DFT results

crystal & space group & system & functional & remark & work function [eV] \\
\hline
AgMnSe2 & P-3m1 & (10-10) surface, 9.8 Å film & optB88-vdW & - & 5.38 \\
Ag$_5$Se$_4$(101) surface & I4/m, No. 87 & d$_{slab}$ = 11.8 Å & DFT (PBEsol) & doubtful: the cells may differ in a second way, such as a distortion that only some of them made, so their differences needn't come from the stated change & 5.28 \\
Ti$_4$C$_3$O(11-20) surface & R-3m, No. 166 & d$_{slab}$ = 7.6 Å & r2SCAN+rVV10 & - & 3.50 \\
CuRu$_2$O$_6$(100) surface & P4$_2$/mnm, No. 136 & d$_{slab}$ = 4.5 Å & DFT (PBEsol) & - & 6.22 \\
Zr2TiSi2 & P4/mbm & (100) surface, 3.4 Å film & HSE06 hybrid DFT & - & 3.59 \\
SnTaSe$_4$ & C2/m, No. 12 & two-dimensional crystal, 2 ML & rVV10 & doubtful & 5.52 \\
Sn$_4$Co(110) surface & I4$_1$/acd, No. 142 & d$_{slab}$ = 6.5 Å & r2SCAN meta-GGA & doubtful & 4.49 \\
V2GaC & P63/mmc & (11-20) surface, 4.4 Å film & HSE06 hybrid DFT & - & 4.12 \\
HfTaS3Se & - & Fe substituting for Ta in a sheet, 1 in 6 & r2SCAN meta-GGA & doubtful & 5.27 \\
TiWN2 & P3m1 & (11-20) surface, 7.6 Å film & optB88-vdW & - & 4.01 \\
TaVCSe$_2$ & - & Br-on-Se substitution ($\mathrm{Br_{Se}}$) (next to 3 Ta) in a sheet, 25% Br substitution & HISS & doubtful & 4.44 \\
RhIr$_3$(111) surface & Pm-3m, No. 221 & d$_{slab}$ = 17.6 Å & r2SCAN meta-GGA & - & 5.42 \\